{"formula": "TaAl", "sg": "P4/mmm, No. 123", "xc": "revPBE", "remark": "doubtful", "density of states N(E) averaged over approximately EF ± 0.2 eV [states/eV per atom]": 0.389}
{"formula": "tetragonal barium acetylide", "sg": "I4/mmm, No. 139", "xc": "DFT-PBE", "ε(0)": 12}
{"formula": "Sn2PtSe6", "sg": "P-3m1, No. 164", "case": "-1.2% uniaxial strain along [11-20]", "xc": "PBE+D3(BJ)", "strain energy per atom [meV/atom]": 0.999, "uniaxial stress (tension positive) [GPa]": -1.156}
{"formula": "rock-salt zirconium mononitride", "sg": "Fm-3m, No. 225", "case": "at 8 GPa", "expt.": "ZrN (cubic, Fm-3m) at ambient pressure: a = 4.56 Å (298 K), density 7.32 g/cm³ (293 K)", "xc": "DFT-PBEsol", "length of lattice vector a [Å]": 4.502, "ρ_calc [g/cc]": 7.660, "average nearest-neighbor distance ⟨dNN⟩ [Å]": 2.251, "d_min(Zr–first shell) [Å]": 2.251, "first-shell Zr bond distance (max.) [Å]": 2.251, "relative volume change [%]": -2.752}
{"formula": "B20 cobalt monosilicide", "expt.": "formation enthalpy -100.4 kJ/mol (298 K)", "xc": "DFT (LDA)", "E_form [eV per atom]": -0.7}
{"formula": "LaAgHf2O6", "sg": "P4/mmm, No. 123", "case": "at 8 GPa", "xc": "LDA (VWN)", "computed Eg (direct) [eV]": 1.544}
{"formula": "GaAlSb2", "sg": "Cm, No. 8", "case": "+2.25% shear strain between [100] and [010]", "xc": "rSCAN", "density of states N(E) averaged over approximately EF ± 0.2 eV [states/eV per atom]": 0.365, "average Fermi velocity [10⁵ m/s]": 9.661}
{"formula": "yttrium tantalate", "sg": "Cmmm, No. 65", "xc": "WC", "hole effective mass mh* harmonically averaged over directions [m₀]": 2.305}
{"formula": "CrOCl", "case": "sheet, +2.4% biaxial strain in its plane", "xc": "revPBE", "ionisation energy [eV]": 5.8}
{"formula": "Ga3Al2Sb5", "sg": "R3m", "case": "+3% uniaxial strain along [1-100]", "expt.": "Al0.4Ga0.6Sb (alloy, F-43m): band gap 1.16 eV (300 K, cast ingot, p-type 8.6e17 to 2.8e18 cm-3, optical)", "xc": "DFT (LDA)", "remark": "doubtful: the gap is so narrow that the bands may be crossed or inverted", "computed VBM–CBM gap [eV]": 0.1}
{"formula": "PbTiSb2", "sg": "R3m, No. 160", "xc": "DFT-PBE", "remark": "doubtful", "elastic constant C11 [GPa]": 43.87, "elastic constant C12 [GPa]": 35.72, "elastic constant C13 [GPa]": 28.79, "elastic constant C33 [GPa]": 34.44, "elastic constant C44 [GPa]": 0.24}
{"formula": "WReSSe3", "case": "2D form", "xc": "DFT-r2SCAN", "remark": "doubtful: it includes the strain energy of another functional's geometry", "E_form [eV per atom]": -0.4}